Simulation summary

Q: What does PBEsol (partly with r²SCAN force constants) + T-matrix and Boltzmann transport give for a Hᵢ center in magnesium oxide (1E20 defects/cc, defect charge +1, free-carrier scattering off) (remark: the same calculation in r2SCAN missed its lab check on dopants that give free carriers; the defect's scattering is probably a little low)?
A: The lattice thermal conductivity at 200 K is 61.3 W/(m K), the lattice thermal conductivity at 400 K is 32.4 W/(m K) and the lattice thermal conductivity at 600 K is 21.3 W/(m K).

Task: estimate the harmonic transition-state theory on optB88-vdW//rev-vdW-DF2 result for AlF₂(a) → AlF(a) + F(a) on the Al-terminated (110) face of Al₃Ti (remark: the same calculation in rev-vdW-DF2 missed its lab check on barriers).
Answer: log10 of the forward rate constant in s⁻¹ (200 °C) 6.8, log10 of the forward rate constant in s⁻¹ (300 °C) 7.9, log10 of the forward rate constant in s⁻¹ (400 °C) 8.7 and log10 of the backward rate constant in s⁻¹ (300 °C, per site at unit coverages) 12.2